monolayer Sb2Te3 on Sb(0001); r2SCAN+rVV10 with HSE06 band edges (remark: this method failed a lab check: a barrier's change between two contacts, against spectra); barrier height Φ_Bn -0.240 eV; barrier height Φ_Bp 0.974 eV